Computed values

r²SCAN predicts that CrWN2 (Amm2) has a ΔHf of -0.63 eV atom⁻¹.
r2SCAN+rVV10 predicts that PoS (P1, No. 1) has a ΔHf of -0.01 eV atom⁻¹.
r2SCAN+rVV10 gives a random alloy of GaSb0.244P0.756 (F-43m) a ΔHf of -0.40 eV atom⁻¹.
r2SCAN+U+rVV10 predicts that Ag₂MnCl₆ (R-3, No. 148) has a ΔHf of -0.83 eV atom⁻¹.
r2SCAN+rVV10 predicts that SbOF₃ (P-1, No. 2) has a ΔHf of -2.15 eV atom⁻¹.
r²SCAN predicts that rocksalt SnAs has a ΔHf of -0.05 eV atom⁻¹.
r2SCAN+rVV10 gives KPuSnS₃ (P2₁/m, No. 11) a ΔHf of -1.43 eV atom⁻¹.
r2SCAN+rVV10 gives BaCa₃Pd (I4mm, No. 107) a ΔHf of -0.28 eV atom⁻¹.
r²SCAN gives a random alloy of Zr0.733Y0.267N (Fm-3m) a ΔHf of -1.94 eV atom⁻¹.
r²SCAN gives a substitutionally disordered alloy of CuIn₀.₅Sc₀.₅O₂ (R-3m, No. 166) a ΔHf of -1.95 eV atom⁻¹.
r²SCAN gives a substitutionally disordered alloy of TiPt₁.₅Ir₁.₅ (Pm-3m, No. 221) a ΔHf of -0.87 eV atom⁻¹.
r2SCAN+rVV10 gives BaCuGa (P-1, No. 2) a ΔHf of -0.28 eV atom⁻¹.